## ordered SnS0.5Se0.5, sheet
PBE0@PBE results
electron affinity χ: 2.80 eV

## SnBi2Te4, sheet, on the lattice of GeBi2Te4
DFT (LDA) results
electron affinity χ: 4.18 eV